DFT results

Compound & Space group & System & Theory & Remark & Result & experimental value \\
\hline
SrGeN2 & I-42d & - & r2SCAN+D3(BJ) & - & orientationally averaged electronic relative permittivity ε$_{r}$,∞ 5.271; orientationally averaged refractive index in the long-wavelength limit 2.296; optical birefringence (extraordinary minus ordinary) -0.115 & - \\
MgS$_{2}$Se$_{4}$Sr$_{5}$ & C2/m, monoclinic & - & r2SCAN+D4 & - & orientationally averaged electronic relative permittivity ε$_{r}$,∞ 4.743; orientationally averaged refractive index in the long-wavelength limit 2.178 & - \\
SrCaO$_{2}$ (strontium calcium oxide) & P4/mmm, tetragonal & - & AM05 & - & orientationally averaged electronic relative permittivity ε$_{r}$,∞ 3.857; orientationally averaged refractive index in the long-wavelength limit 1.964; optical birefringence (extraordinary minus ordinary) 0.001 & - \\
TiO2 & Fd-3m & - & r2SCAN+D3(BJ) & - & orientationally averaged electronic relative permittivity ε$_{r}$,∞ 2.983; orientationally averaged refractive index in the long-wavelength limit 1.727; optical birefringence (extraordinary minus ordinary) 0.000 & TiO2 (anatase, I41/amd): refractive index = 2.52 (powder, pigment); TiO2 (phase not stated): size of the birefringence = 0.287 (single crystal); TiO2 (rutile, P42/mnm): electronic permittivity = 7.37 (weighted mean over directions) \\
HIN$_{2}$Sr$_{4}$ & R$\bar{3}$m, rhombohedral & fixed Ba$_{4}$N$_{2}$HI cell & HLE16 & - & orientationally averaged electronic relative permittivity ε$_{r}$,∞ 4.178; orientationally averaged refractive index in the long-wavelength limit 2.044; optical birefringence (extraordinary minus ordinary) -0.123 & - \\
Cd$_{2}$S$_{3}$SeZn$_{2}$ & C2, monoclinic & - & PBEsol & doubtful & orientationally averaged electronic relative permittivity ε$_{r}$,∞ 6.624; orientationally averaged refractive index in the long-wavelength limit 2.574 & - \\
Na$_{2}$HgS$_{2}$ (sodium mercury sulfide) & I4/mmm, tetragonal & - & PBEsol & - & orientationally averaged electronic relative permittivity ε$_{r}$,∞ 4.067; orientationally averaged refractive index in the long-wavelength limit 2.017; optical birefringence (extraordinary minus ordinary) 0.504; lowest optical phonon frequency at Γ (imaginary shown as negative) 18.40 cm⁻¹ & - \\
RbCa$_{2}$Cl$_{5}$ (rubidium calcium chloride) & Immm, orthorhombic & - & LDA & - & orientationally averaged electronic relative permittivity ε$_{r}$,∞ 2.984; orientationally averaged refractive index in the long-wavelength limit 1.728; lowest optical phonon frequency at Γ (imaginary shown as negative) 54.29 cm⁻¹ & - \\
Ca$_{2}$PtO$_{4}$ (calcium platinum oxide) & Imma, orthorhombic & - & PBEsol & doubtful & orientationally averaged electronic relative permittivity ε$_{r}$,∞ 4.762; Tr(κ$_{L}$)/3 at 300 K 12.86 W/m·K; average lattice thermal conductivity of the isotopically pure crystal at 300 K 12.96 W/m·K; orientationally averaged refractive index in the long-wavelength limit 2.182 & - \\
CaS$_{3}$Sn$_{2}$SrTe & Pm, monoclinic & - & r²SCAN & doubtful & orientationally averaged electronic relative permittivity ε$_{r}$,∞ 7.197; orientationally averaged refractive index in the long-wavelength limit 2.683 & - \\
Cs$_{2}$K$_{2}$AuCl$_{3}$ (cesium potassium gold chloride) & P4/mmm, tetragonal & - & PBEsol & - & orientationally averaged electronic relative permittivity ε$_{r}$,∞ 2.803; orientationally averaged refractive index in the long-wavelength limit 1.674; optical birefringence (extraordinary minus ordinary) 0.070 & - \\
BaS$_{3}$ (barium sulfide) & Aea2, orthorhombic & -2.4% [010] uniaxial strain & PBEsol & doubtful & orientationally averaged electronic relative permittivity ε$_{r}$,∞ 5.425; orientationally averaged refractive index in the long-wavelength limit 2.329 & - \\
K$_{2}$S$_{3}$SeTl$_{2}$ & Fmm2, orthorhombic & - & r²SCAN & - & orientationally averaged electronic relative permittivity ε$_{r}$,∞ 5.731; orientationally averaged refractive index in the long-wavelength limit 2.394 & - \\
BeCd$_{2}$SSe$_{2}$ & P3m1, trigonal & - & PBEsol & doubtful & orientationally averaged electronic relative permittivity ε$_{r}$,∞ 6.864; orientationally averaged refractive index in the long-wavelength limit 2.620 & - \\
AsBa$_{2}$KO$_{5}$ & Immm, orthorhombic & - & r²SCAN & - & orientationally averaged electronic relative permittivity ε$_{r}$,∞ 3.763; orientationally averaged refractive index in the long-wavelength limit 1.940 & - \\
Cu2CdSiS4 & Pmn21 & - & PBEsol & doubtful & orientationally averaged electronic relative permittivity ε$_{r}$,∞ 7.827; orientationally averaged refractive index in the long-wavelength limit 2.798 & - \\
Ga7P5As2 & R3m & on the lattice of Al7P5As2 & PBEsol & doubtful & orientationally averaged electronic relative permittivity ε$_{r}$,∞ 11.58; orientationally averaged refractive index in the long-wavelength limit 3.403 & - \\
Cs3TaO2S2 & Imm2 & - & r²SCAN & - & orientationally averaged electronic relative permittivity ε$_{r}$,∞ 2.838; orientationally averaged refractive index in the long-wavelength limit 1.685 & - \\
Mg$_{3}$Zn$_{2}$Se$_{5}$ (magnesium zinc selenide) & I$\bar{4}$m2, tetragonal & - & EV93 & - & orientationally averaged electronic relative permittivity ε$_{r}$,∞ 4.973; orientationally averaged refractive index in the long-wavelength limit 2.230; optical birefringence (extraordinary minus ordinary) -0.033 & - \\
Mg-Hf-Ir-In compound MgHfIrIn & F$\bar{4}$3m, cubic & - & PBEsol & doubtful & orientationally averaged electronic relative permittivity ε$_{r}$,∞ 19.16; orientationally averaged refractive index in the long-wavelength limit 4.378 & - \\
Au$_{2}$Cs$_{4}$PSb & Amm2, orthorhombic & - & r2SCAN+D3(BJ)-ATM & - & orientationally averaged electronic relative permittivity ε$_{r}$,∞ 6.271; orientationally averaged refractive index in the long-wavelength limit 2.504 & - \\
K2Y2Se3S & Cm & - & r²SCAN & - & orientationally averaged electronic relative permittivity ε$_{r}$,∞ 4.745; orientationally averaged refractive index in the long-wavelength limit 2.178 & - \\
Ag$_{2}$GaAlO$_{4}$ (silver gallium aluminum oxide) & Pmma, orthorhombic & - & PBEsol & doubtful & orientationally averaged electronic relative permittivity ε$_{r}$,∞ 6.162; Tr(κ$_{L}$)/3 at 300 K 21.79 W/m·K; average lattice thermal conductivity of the isotopically pure crystal at 300 K 22.11 W/m·K; orientationally averaged refractive index in the long-wavelength limit 2.482 & - \\
As$_{2}$Fr$_{2}$Ga$_{2}$O & C2/m, monoclinic & - & r2SCAN+D3(BJ) & doubtful & orientationally averaged electronic relative permittivity ε$_{r}$,∞ 6.584; orientationally averaged refractive index in the long-wavelength limit 2.566 & - \\
Cs$_{3}$Au$_{2}$I (cesium gold iodide) & P4/mmm, tetragonal & - & r²SCAN & - & orientationally averaged electronic relative permittivity ε$_{r}$,∞ 4.157; orientationally averaged refractive index in the long-wavelength limit 2.039; optical birefringence (extraordinary minus ordinary) -0.009 & - \\
YInSe$_{3}$ (yttrium indium selenide) & P2$_{1}$/m, monoclinic & - & SOGGA & doubtful & orientationally averaged electronic relative permittivity ε$_{r}$,∞ 7.319; orientationally averaged refractive index in the long-wavelength limit 2.705 & - \\
BaPb2O3 & C2/c & - & PBEsol & - & orientationally averaged electronic relative permittivity ε$_{r}$,∞ 5.782; orientationally averaged refractive index in the long-wavelength limit 2.405 & - \\
AsCuNa$_{2}$S$_{4}$ & I$\bar{4}$2m, tetragonal & - & PBEsol & doubtful & orientationally averaged electronic relative permittivity ε$_{r}$,∞ 7.556; orientationally averaged refractive index in the long-wavelength limit 2.749 & - \\
K2GeCl6 & I4/m & - & PBEsol & - & orientationally averaged electronic relative permittivity ε$_{r}$,∞ 3.056; orientationally averaged refractive index in the long-wavelength limit 1.748 & - \\
Ca$_{3}$Al$_{2}$Se$_{6}$ (calcium aluminum selenide) & R3, rhombohedral & - & PBEsol & - & orientationally averaged electronic relative permittivity ε$_{r}$,∞ 5.492; orientationally averaged refractive index in the long-wavelength limit 2.344 & - \\
Cd$_{3}$MgS$_{2}$Se$_{2}$ & Fmm2, orthorhombic & - & PBEsol & doubtful & orientationally averaged electronic relative permittivity ε$_{r}$,∞ 6.192; orientationally averaged refractive index in the long-wavelength limit 2.488 & - \\
CsK$_{2}$Nb$_{2}$O$_{8}$Y & P$\bar{3}$m1, trigonal & - & PBEsol & - & orientationally averaged electronic relative permittivity ε$_{r}$,∞ 3.317; orientationally averaged refractive index in the long-wavelength limit 1.821; optical birefringence (extraordinary minus ordinary) 0.014 & - \\